r²SCAN+rVV10 predicts that Sr substituting for Mg in Ca2MgRuO6 (C2/m) (1 in 4) has a density of states within about 0.4 eV of the Fermi energy of 0.295 states/eV per atom, a spin polarisation of the electronic states near the Fermi level of 98.36 %, a total magnetic moment per cell of 8 μB and a maximum spin magnetic moment on a single atom of 1.214 μB.
PBEsol gives a neutral Ag-on-Sn antisite defect (Ag_Sn) (site 1 of 2) in orthorhombic RuAgSn₄ (#69) (supercell size: 24 atoms) a density of states within about 0.4 eV of the Fermi energy of 0.452 states/eV per atom.
SOGGA11 predicts that a neutral V-on-Pt antisite (site 1 of 4) in VFe2Pt9 (P4/mmm) (48-atom cell) (remark: doubtful) has a density of states within about 0.4 eV of the Fermi energy of 1.137 states/eV per atom, a spin polarisation of the electronic states near the Fermi level of -28.44 %, a total magnetic moment per cell of 35.34 μB and a maximum spin magnetic moment on a single atom of 3.276 μB.
r²SCAN predicts that Co on the Ir site (Co_Ir) (next to 6 Al, 4 Ir, 2 Ru and 2 Ti) in orthorhombic Ti₂Ru₃Ir₃Al₄ (#44) (substitution level 1/6) has a density of states within about 0.4 eV of the Fermi energy of 0.280 states/eV per atom.
vdW-DF-cx gives the neutral Ba vacancy (V_Ba) in tetragonal Ba₂Ga₇Sn (#115) (supercell size: 30 atoms) (remark: doubtful) a density of states within about 0.4 eV of the Fermi energy of 0.334 states/eV per atom.
PBEsol gives TiMoB4 (P6/mmm) a density of states within about 0.4 eV of the Fermi energy of 0.345 states/eV per atom.
r²SCAN+rVV10 gives Co on the Fe site (Co_Fe) in trigonal Sr₃RuFe₂O₉ (#164) (substitution level 1/6) a density of states within about 0.4 eV of the Fermi energy of 0.166 states/eV per atom, a spin polarisation of the electronic states near the Fermi level of 8.43 %, a total magnetic moment per cell of 30.97 μB and a maximum spin magnetic moment on a single atom of 3.548 μB.
PBEsol predicts that Ga on the Zn site (Ga_Zn) in monoclinic Mg₅Ag₅Zn₂ (#12) (substitution level 1/6) has a density of states within about 0.4 eV of the Fermi energy of 0.295 states/eV per atom.
HSE12s predicts that Mn3Fe4 (R3) has a density of states within about 0.4 eV of the Fermi energy of 0.410 states/eV per atom, a spin polarisation of the electronic states near the Fermi level of -46.04 % and a maximum spin magnetic moment on a single atom of 3.807 μB.
PBEsol predicts that a neutral Ti-on-Cu antisite defect (Ti_Cu) in tetragonal Ti₄MnCu (#123) (supercell size: 24 atoms) has a density of states within about 0.4 eV of the Fermi energy of 1.417 states/eV per atom, a spin polarisation of the electronic states near the Fermi level of -1.93 %, a total magnetic moment per cell of 2.249 μB and a maximum spin magnetic moment on a single atom of 0.950 μB.
r²SCAN gives Cu on the Fe site (Cu_Fe) (site 3 of 4) in monoclinic Mg₃NbFe₈ (#8) (substitution level 1/24) a density of states within about 0.4 eV of the Fermi energy of 0.677 states/eV per atom, a spin polarisation of the electronic states near the Fermi level of -35.20 %, a total magnetic moment per cell of 50.79 μB and a maximum spin magnetic moment on a single atom of 2.712 μB.
PBEsol predicts that monoclinic La₃Ni₈Au (#8) has a density of states within about 0.4 eV of the Fermi energy of 0.657 states/eV per atom.
LDA gives a neutral C interstitial in Hf2Pd9Bi (P4/mmm) (24-atom cell) a density of states within about 0.4 eV of the Fermi energy of 0.425 states/eV per atom.
r²SCAN gives a neutral Hf vacancy in HfCr2 (Fd-3m) (24-atom cell) a density of states within about 0.4 eV of the Fermi energy of 1.028 states/eV per atom.
HSE06 gives a neutral O interstitial (Oᵢ) in cubic AuCuSi (#216) (supercell size: 24 atoms) a density of states within about 0.4 eV of the Fermi energy of 0.274 states/eV per atom.
r²SCAN+SOC gives Ti on the Nb site (Ti_Nb) in tetragonal ordered Ta₂.₅Nb₀.₅Rh (#115) (substitution level 1/4) a density of states within about 0.4 eV of the Fermi energy of 0.607 states/eV per atom.
optPBE-vdW predicts that the neutral Al vacancy (V_Al) in rhombohedral ordered Sc₂CuGa₀.₅Al₀.₅ (#166) (supercell size: 32 atoms) has a density of states within about 0.4 eV of the Fermi energy of 0.907 states/eV per atom.
PBEsol gives Cr on the Ir site (Cr_Ir) in hexagonal calcium iridate (#182) (substitution level 1/6) a density of states within about 0.4 eV of the Fermi energy of 0.415 states/eV per atom, a spin polarisation of the electronic states near the Fermi level of -22.35 %, a total magnetic moment per cell of 0.385 μB and a maximum spin magnetic moment on a single atom of 1.288 μB.
optB88-vdW gives the neutral Ir vacancy (V_Ir) (next to 12 Ir) in cubic Ir₇Al (#225) (supercell size: 32 atoms) a density of states within about 0.4 eV of the Fermi energy of 0.784 states/eV per atom.
PBEsol gives the neutral N vacancy (V_N) (4-fold site) in orthorhombic SrHf₂N₃ (#71) (supercell size: 30 atoms) a density of states within about 0.4 eV of the Fermi energy of 0.300 states/eV per atom.
HSE06 predicts that a neutral Al-on-Co antisite in CoAl11 (P-3m1) (48-atom cell) has a density of states within about 0.4 eV of the Fermi energy of 0.349 states/eV per atom, a spin polarisation of the electronic states near the Fermi level of 1.15 % and a maximum spin magnetic moment on a single atom of 1.287 μB.
r²SCAN gives Ru on the Co site (Ru_Co) in tetragonal EuCo₂P₂ (#139) (substitution level 1/10) (remark: doubtful: it relaxed to a cell whose proportions differ from the given one's by over 8%) a density of states within about 0.4 eV of the Fermi energy of 0.973 states/eV per atom, a spin polarisation of the electronic states near the Fermi level of 59.03 %, a total magnetic moment per cell of 39.59 μB and a maximum spin magnetic moment on a single atom of 6.804 μB.
r²SCAN gives the neutral Zr vacancy (V_Zr) (5-fold site) in monoclinic Zr₂TiC₂ (#12) (supercell size: 30 atoms) a density of states within about 0.4 eV of the Fermi energy of 0.527 states/eV per atom.
r²SCAN+SOC predicts that Ba2YPd3Sb4 (C222) has a density of states within about 0.4 eV of the Fermi energy of 0.358 states/eV per atom.
PBEsol gives cubic Mg₆BiSbN (#216) a density of states within about 0.4 eV of the Fermi energy of 0.380 states/eV per atom and an E_mix (ref. Mg₆Bi₂N and Mg₆Sb₂N, both Fm3̄m) of 2.823 meV/atom.
WC gives Cl on the S site (Cl_S) (next to 3 W) in a sheet of TaW₂SnS₈ (substitution level 1/32) a density of states within about 0.4 eV of the Fermi energy of 0.293 states/eV per atom.
MS1 predicts that Fe on the Ir site (Fe_Ir) in D019 WIr₃ (substitution level 1/18) has a density of states within about 0.4 eV of the Fermi energy of 0.524 states/eV per atom, a spin polarisation of the electronic states near the Fermi level of 5.29 %, a total magnetic moment per cell of 1.478 μB and a maximum spin magnetic moment on a single atom of 2.050 μB.
r²SCAN+SOC predicts that Zr on the Ti site (Zr_Ti) in hexagonal TiIrGe (#190) (substitution level 1/12) has a density of states within about 0.4 eV of the Fermi energy of 0.367 states/eV per atom.
r²SCAN+rVV10 predicts that NbAu2 (P6/mmm) has a density of states within about 0.4 eV of the Fermi energy of 0.335 states/eV per atom.
rMS-RPBEl predicts that Fe on the Cr site (Fe_Cr) in C15 NbCr₂ (#227) (substitution level 1/16) has a density of states within about 0.4 eV of the Fermi energy of 1.121 states/eV per atom.
HSEsol predicts that YFeCo3B (P6/mmm) has a density of states within about 0.4 eV of the Fermi energy of 0.338 states/eV per atom, a spin polarisation of the electronic states near the Fermi level of -21.77 % and a maximum spin magnetic moment on a single atom of 3.047 μB. When it is measured, the ordered moment is 1.1 μB (for Fe, 300 K, 6i site, neutron diffraction).
LDA predicts that the neutral Pt vacancy (V_Pt) (12-fold site) in tetragonal Pt₅AlSi (#123) (supercell size: 28 atoms) has a density of states within about 0.4 eV of the Fermi energy of 0.404 states/eV per atom.